formula, space group, system, method, result
Ca4GeTe2S3, #5, -2.4% uniaxial strain along [100], DFT-HSE06, distance from S to its farthest first-shell neighbor 3.058 Å; average strain perpendicular to the loading direction 0.516 %
C3S8, P-1, at 3 GPa, r2SCAN+D3(BJ), distance from S to its farthest first-shell neighbor 2.066 Å; volume strain εV -13.30 %
Pb2S3, P21/c, at 0.5 GPa, DFT-r2SCAN, distance from S to its farthest first-shell neighbor 3.326 Å; volume strain εV -1.154 %
C28H16S2, P21/c, at 3 GPa, r2SCAN+D3(BJ), distance from S to its farthest first-shell neighbor 1.738 Å; volume strain εV -12.62 %
ordered Rb0.5K0.5HSO3, #1, +1.5% uniaxial strain along [001], DFT-HSE06, distance from S to its farthest first-shell neighbor 1.624 Å; average strain perpendicular to the loading direction -0.346 %
Sn5SSe4, C2/m, at 3 GPa, DFT-PBEsol, distance from S to its farthest first-shell neighbor 2.855 Å; volume strain εV -4.674 %
C26H10F4S4, #14, at 1 GPa, r2SCAN+D3(BJ), distance from S to its farthest first-shell neighbor 1.759 Å
ScHSSe, #36, +1% biaxial strain in the (010) plane, r2SCAN+D3(BJ), distance from S to its farthest first-shell neighbor 2.622 Å; out-of-plane strain normal to (010) -0.869 %
orthorhombic copper cadmium germanium sulfide, -, +1.6% uniaxial strain along [001], DFT-HSE06, distance from S to its farthest first-shell neighbor 2.565 Å; average strain perpendicular to the loading direction -0.374 %
sulphur dioxide, #41, -2% uniaxial strain along [010], HSE06+D3, distance from S to its farthest first-shell neighbor 1.423 Å; average strain perpendicular to the loading direction 0.594 %
Sn4Ge2S3Te3, P2/m, at 6 GPa, DFT-r2SCAN, distance from S to its farthest first-shell neighbor 3.062 Å; volume strain εV -10.17 %
Rb2SrSn2S4, #12, -1% biaxial strain in the (001) plane, DFT-HSE06, distance from S to its farthest first-shell neighbor 3.285 Å; out-of-plane strain normal to (001) 0.495 %
InGaS3, Cmc21, +2.4% biaxial strain in the (010) plane, r2SCAN+D3(BJ), distance from S to its farthest first-shell neighbor 2.718 Å; out-of-plane strain normal to (010) -1.822 %
sulphur trioxide, #14, -2% uniaxial strain along [001], r2SCAN+D3(BJ), distance from S to its farthest first-shell neighbor 1.401 Å; average strain perpendicular to the loading direction 0.251 %
As4SO7, #2, at 1.5 GPa, r2SCAN+D3(BJ), distance from S to its farthest first-shell neighbor 2.019 Å; volume strain εV -7.800 %
PdNb2S6, C2/m, at 1 GPa, r2SCAN+D3(BJ), distance from S to its farthest first-shell neighbor 2.602 Å; volume strain εV -2.372 %